DFT results

[PBEsol] chrome carbide (Cr3C2) [Cmcm], +2.4% strain along [010], no Poisson relaxation: density of states within about 0.2 eV of the Fermi level = 0.717 states/eV per atom, energy relative to the unstrained cell = 8.032 meV/atom, uniaxial stress, positive in tension = 12.24 GPa
[rVV10] C20H20F6O4PS12 [P-1], at a pressure of 1 GPa: lowest optical phonon at the zone centre (negative if imaginary) = 38.51 cm⁻¹
[r²SCAN] Mo4WAl [C2/m], -2% equibiaxial strain in (001) (remark: doubtful): energy relative to the unstrained cell = 17.95 meV/atom
[MACE-MPA-0 (machine-learned potential)] Mn2Fe5Pd [P4mm]: energy of formation = 0.05 eV per atom
[HSE06+D3] In4Ga2Se5S [P3m1], at a pressure of 6 GPa (remark: doubtful): mean electron mass = 0.35 electron masses
[HSE06] W6Mo3Cr3C7N5 [P1]: density of states within about 0.4 eV of the Fermi level = 0.258 states/eV per atom
[PBEsol] Sc4Au3Zn [P4/mmm]: elastic constant C33 = 141.2 GPa, elastic constant C44 = 59.73 GPa, Poisson's ratio (Hill average) = 0.325, longitudinal speed of sound in a polycrystal = 4.196 km/s, transverse speed of sound in a polycrystal = 2.139 km/s, elastic Debye temperature = 269.1 K
[MACE-MPA-0 (machine-learned potential)] Ta3W3Ti2 [Immm]: lowest optical phonon at the zone centre (negative if imaginary) = 72.23 cm⁻¹